Calculated properties

Mn2Cr3WB8 in C2, monoclinic / BEEF-vdW / net magnetic moment μ 0.18 μB/atom
VPt3S4Se4 in Pm / r2SCAN meta-GGA / net magnetic moment μ 0.08 μB/atom
Ba2UCuO6 in I4/m / HISS / net magnetic moment μ 0.10 μB/atom
Ba2EuReO6 in Fm-3m, cubic / r2SCAN meta-GGA (remark: not the ground state) / net magnetic moment μ 0.80 μB/atom
MnNiSn in P63/mmc / r2SCAN+rVV10 / net magnetic moment μ 1.30 μB/atom
β-cobalt / DFT (PBEsol) / net magnetic moment μ 1.61 μB/atom; vs measured: saturation moment per atom 1.7 μB (close-packed cubic)
GdTlSe2 in R-3m, (11-20) surface, 4.1 Å film / HSE06 hybrid DFT / net magnetic moment μ 1.75 μB/atom
PbMn2Br6 in C2/m, monoclinic, isolated sheet, 2-layer-thick film / TASK / net magnetic moment μ 1.11 μB/atom
MnPtSe4 in P2/m / r2SCAN+rVV10+SOC / net magnetic moment μ 0.51 μB/atom
half-Heusler MnRhSb / WC / net magnetic moment μ 1.12 μB/atom; vs measured: saturation moment per atom 1.21 μB (C1_b half-Heusler)
VHfTaO6 in P42nm / r2SCAN meta-GGA / net magnetic moment μ 0.22 μB/atom
Co2Pt, thin film exposing the (001) face, thickness ≈ 11 Å, Rh substituted for the outermost Co / HISS (remark: doubtful: the cells may be in different spin or electronic states, so their differences needn't come from the stated change) / net magnetic moment μ 1.38 μB/atom
Cu2PdCo4Pt in P4/mmm, tetragonal / DFT-LDA / net magnetic moment μ 0.91 μB/atom
KMnF3 (potassium manganese trifluoride), thin film exposing the (100) face, thickness ≈ 9 Å, Br substituted for the outermost F / r2SCAN meta-GGA / net magnetic moment μ 1.00 μB/atom
NbNiSi2 in P4/nmm, tetragonal / HISS / net magnetic moment μ 0.20 μB/atom
ScTiCo2 in P4/mmm / DFT (PBEsol) / net magnetic moment μ 0.17 μB/atom
Ni2P2O7 in C2/m, (110) surface, 9.9 Å film / HSE06 hybrid DFT (remark: not the ground state) / net magnetic moment μ 0.36 μB/atom
Mn2AsSb in P-6m2 / HSE06 hybrid DFT / net magnetic moment μ 1.99 μB/atom
Na2AuCoO4 in Amm2 / PBEsol+U (remark: not the ground state) / net magnetic moment μ 0.50 μB/atom
Co2PtNi in I4/mmm, (100) surface, 7.2 Å film / r2SCAN+rVV10 / net magnetic moment μ 1.34 μB/atom
Co2AlSi, thin film exposing the (110) face, thickness ≈ 8 Å, indices referred to the ordered cell, Zn substituted for the outermost Al / DFT (PBEsol) / net magnetic moment μ 0.17 μB/atom
Ti5TaCo6 in Cmmm / DFT (PBEsol) / net magnetic moment μ 0.41 μB/atom
Ni5Al, (010) film, about 11 Å thick ({110} on the underlying cubic axes) / DFT (PBEsol) / net magnetic moment μ 0.27 μB/atom
MnNiZn3Cd3 in Amm2, orthorhombic / DFT-LDA / net magnetic moment μ 0.39 μB/atom
GdCd3 in P63/mmc, (10-10) surface, 11.4 Å film / HSEsol / net magnetic moment μ 1.90 μB/atom
RbMnVBr6 in P312, (11-20) surface, 10.0 Å film / r2SCAN meta-GGA / net magnetic moment μ 0.78 μB/atom
NbV4Fe5 in P4/mmm / r2SCAN meta-GGA (remark: doubtful) / net magnetic moment μ 0.48 μB/atom
TiFeP in Pnma, (001) surface, 10.1 Å film / DFT (PBEsol) / net magnetic moment μ 0.23 μB/atom
Rb2RuI6 in Fm-3m, cubic / r2SCAN meta-GGA / net magnetic moment μ 0.22 μB/atom
Zn4RuO6 in R-3c, rhombohedral / HSE06 hybrid DFT / net magnetic moment μ 0.18 μB/atom
MgMnF4 in C2/c, monoclinic, (001) surface, 5.5 Å thin film / r2SCAN meta-GGA / net magnetic moment μ 0.83 μB/atom
Fe (iron) in Fm-3m, cubic, (111) surface, 11.8 Å thin film / DFT (PBEsol) (remark: doubtful) / net magnetic moment μ 0.29 μB/atom